crystal & space group & theory & remark & E$_{form}$ [eV/atom] \\
\hline
Ca$_{3}$AuIn$_{3}$Ge$_{2}$ & #189 & vdW-DF2 & doubtful: it includes the strain energy of another functional's geometry & -0.48 \\